formula; symmetry; theory; formation energy per atom [eV atom⁻¹]
Co3Ru; P63/mmc; r2SCAN; 0.17